When Na$_{\mathrm{Zn}}$-Na$_{\mathrm{Zn}}$ in cubic zinc monosulfide (charge 0) is calculated with r2SCAN (remark: such values missed their lab check, which had only other elements), the initial-state S 2p binding-energy shift from the perfect crystal (one atom 2.0 Å from the defect's centre) is 0.89 eV, the initial-state S 2p binding-energy shift from the perfect crystal (mean over 2 atoms 2.4 Å from the defect's centre) is -0.77 eV, the initial-state S 2p binding-energy shift from the perfect crystal (one atom 2.6 Å from the defect's centre) is 0.99 eV, the initial-state Zn 2p binding-energy shift from the perfect crystal (one atom 3.9 Å from the defect's centre) is 0.18 eV, the initial-state S 2p binding-energy shift from the perfect crystal (mean over 2 atoms 4.0 Å from the defect's centre) is -0.88 eV and the initial-state Zn 2p binding-energy shift from the perfect crystal (mean over 2 atoms 4.1 Å from the defect's centre) is 0.13 eV.